Computed values

| Formula | Symmetry | System | Method | Remark | Result |
|---|---|---|---|---|---|
| MoSi$_2$ | I4/mmm | Y dopant on a Si site | r2SCAN | - | Bader charge of Y 1.39 e; magnetic moment of Y 0 μB; relaxation volume 16.3 Å³; shortest Y-Mo distance 2.70 Å; shortest Y-Si distance 2.73 Å |
| extra Y atom in organosilicate glass (SiCOH) with CH$_2$ as a quarter of its bridges | - | net charge 0, mean of per-cell minimum-energy sites | r2SCAN | the glass is a bond-switching model | Bader charge of Y 1.87 e; net spin moment 1 μB |
| bixbyite Y$_2$O$_3$ | - | defect pair of a N dopant on an O site and a Hf dopant on an Y site, net charge 0, at the Y lattice position having 6 O atoms 2.25 to 2.33 Å away | r2SCAN | - | Bader charge of Y (one atom 4.0 Å from the defect's centre) 2.21 e |
| ordered Hf$_{0.5}$Zr$_{0.5}$O$_2$ | Pc | defect pair of an Y dopant on a Zr site and a Sr dopant on a Hf site, polar orthorhombic phase, Hf and Zr in alternate (001) planes, charge -1, atom: Y with 8 O at 2.11 to 3.06 Å, part of the defect | r2SCAN | - | Bader charge of Y (ground state) 2.22 e |
| PtAl$_2$ | Fm-3m | Y dopant on an Al site | r2SCAN | - | Bader charge of Y 1.66 e; magnetic moment of Y 0 μB; relaxation volume 15.0 Å³; shortest Y-Pt distance 2.71 Å; shortest Y-Al distance 3.09 Å |
| Ta | Im-3m | substitutional Y impurity | r2SCAN | - | Bader charge of Y 1.18 e; magnetic moment of Y 0 μB; relaxation volume 8.7 Å³; shortest Y-Ta distance 2.98 Å |
| additional Y atom in F-doped silica glass (SiOF) with 7% F | - | q = +1 e, averaged over the simulation cells | r2SCAN | the glass is a bond-switching model; charge or spin leaves the guest in some cells; an electronic state is unsure | Bader charge of Y (at the transition state of migration) 2.13 e; net spin moment (at the transition state of migration) 0.0 μB; distance from Y to its nearest atom (at the transition state of migration) 2.06 Å; strain energy of the glass (at the transition state of migration) 8.13 eV |
| Ta$_4$N$_3$ | I4/mmm | Y dopant on a Ta site, ordered-vacancy NaCl-type structure, most stable of the symmetry-inequivalent sites | r2SCAN | - | Bader charge of Y 1.68 e; magnetic moment of Y 0 μB; relaxation volume 6.3 Å³; shortest Y-N distance 2.28 Å |